First-principles data

Cd2AsP3 (space group C2) by PBEsol -> shear modulus (VRH average) 26.04 GPa, Hill Young's modulus EH 66.77 GPa, highest phonon frequency at q = 0 for the cell used in the calculation 441.3 cm⁻¹, enthalpy of mixing ΔH_mix from the I4122 end members CdAs₂ and CdP₂ 9.819 meV per atom, ν_VRH 0.282, speed of sound (longitudinal, polycrystalline) 4.196 km/s
zinc-blende AlP (space group F4̄3m) by LDA -> shear modulus (VRH average) 47.06 GPa, Hill Young's modulus EH 119.7 GPa, elastic constant C11 130.0 GPa, elastic constant C12 66.03 GPa, elastic constant C44 60.99 GPa, highest phonon frequency at q = 0 for the cell used in the calculation 446.4 cm⁻¹
β-CoAl by PET-OMat-S (machine-learned potential) -> shear modulus (VRH average) 101.8 GPa, Hill Young's modulus EH 256.0 GPa, elastic constant C11 260.2 GPa, elastic constant C12 133.9 GPa, elastic constant C44 140.2 GPa; vs experimental value: Young's modulus = 294 GPa (B2)
Cd₂Ni₅Zn₅ (space group P3̄m1) by MACE-MPA-0 (machine-learned potential) -> shear modulus (VRH average) 42.34 GPa, Hill Young's modulus EH 111.1 GPa, elastic constant C11 158.4 GPa, elastic constant C12 75.99 GPa, elastic constant C13 62.29 GPa, elastic constant C33 169.2 GPa
SrCaSn2O6 (space group Fm-3m) by revPBE -> shear modulus (VRH average) 84.02 GPa, Hill Young's modulus EH 209.6 GPa, highest phonon frequency at q = 0 for the cell used in the calculation 780.8 cm⁻¹, ν_VRH 0.247, speed of sound (longitudinal, polycrystalline) 6.727 km/s, isotropic aggregate VS 3.897 km/s
Mg4TeSSe2 (space group I-42m) by PET-MAD-S 1.6 (machine-learned potential) -> shear modulus (VRH average) 17.53 GPa, Hill Young's modulus EH 46.72 GPa, highest phonon frequency at q = 0 for the cell used in the calculation 325.7 cm⁻¹, enthalpy of mixing ΔH_mix from the P4̄m2 end members Mg₂SSe and Mg₂TeSe 3.108 meV per atom, ν_VRH 0.333, speed of sound (longitudinal, polycrystalline) 4.687 km/s
Zn₂SO (space group P4/mmm) by MACE-MPA-0 (machine-learned potential) -> shear modulus (VRH average) 49.75 GPa, Hill Young's modulus EH 127.3 GPa, elastic constant C11 182.6 GPa, elastic constant C12 49.72 GPa, elastic constant C13 56.80 GPa, elastic constant C33 173.4 GPa
Hf2ZrTiCl16 (space group P1) by SevenNet-0+D3(BJ) (machine-learned potential) -> shear modulus (VRH average) 6.68 GPa, Hill Young's modulus EH 16.99 GPa, highest phonon frequency at q = 0 for the cell used in the calculation 392.0 cm⁻¹, enthalpy of mixing ΔH_mix from the P1̄ end members HfZrCl₈ and HfTiCl₈ -0.284 meV per atom, ν_VRH 0.271